DFT results

Crystal; Symmetry; Functional; Volume [Å³/atom]
tetragonal Y-Zr-Ga compound YZr2Ga4; I4/mmm; DFT (r2SCAN); 20